{"compound": "low-density non-crystalline InGaZnO4 (mass density 5.53 g/cm³)", "system": "In atom (bonded to 5 O; 3.12 Å from the defect) at interstitial H (charge +1; as a hydroxyl; nearest metals In at 2.6 Å, In at 2.6 Å, Ga at 2.8 Å, Zn at 3.1 Å and In at 3.1 Å)", "method": "HSE06 on r²SCAN geometries", "remark": "such values missed their lab check, which had only other elements; a learned potential made the glass; includes a lasting rearrangement of the glass", "quadrupole coupling C_Q of ¹¹⁵In [MHz]": -172}
{"compound": "amorphous In-Ga-Zn oxide (In:Ga:Zn = 2:1:1)", "system": "In atom (with a share of the trapped electrons; neighbours O at 2.15, 2.18, 2.19, 2.22 and 2.33 Å; nearest metal Ga at 3.06 Å; 2.11 Å from the defect) at an O vacancy (charge 0; the missing O was bonded to 2 In and 2 Zn; nearest metals Zn at 1.6 Å, Zn at 1.9 Å, In at 2.1 Å, In at 2.5 Å and Ga at 3.4 Å)", "method": "r2SCAN", "remark": "such values missed their lab check, which had only other elements; a learned potential made the glass; the sign means little, as η is near 1", "quadrupole coupling C_Q of ¹¹⁵In [MHz]": 185, "field-gradient asymmetry η": 0.91}
{"compound": "a-In–Ga–Zn–O with cation ratio In:Ga:Zn = 3:1:2", "system": "In atom (bonded to 4 O; 3.80 Å from the defect) at an O vacancy (charge 0; the missing O was bonded to 3 In; nearest metals In at 1.3 Å, In at 1.9 Å, In at 2.6 Å, In at 3.6 Å and Zn at 3.8 Å)", "method": "HSE06 on r²SCAN geometries", "remark": "such values missed their lab check, which had only other elements; a learned potential made the glass", "quadrupole coupling C_Q of ¹¹⁵In [MHz]": 268}
{"compound": "amorphous In-Ga-Zn oxide (In:Ga:Zn = 4:2:3)", "system": "In atom (bonded to 5 O; 3.92 Å from the defect) at an O vacancy (charge 0; the missing O was bonded to 2 In and 2 Zn; nearest metals In at 2.1 Å, Zn at 2.1 Å, Zn at 2.6 Å, In at 3.2 Å and In at 3.5 Å)", "method": "HSE06 on r²SCAN geometries", "remark": "such values missed their lab check, which had only other elements; a learned potential made the glass; it may ionize in a larger cell; includes a lasting rearrangement of the glass", "quadrupole coupling C_Q of ¹¹⁵In [MHz]": 202}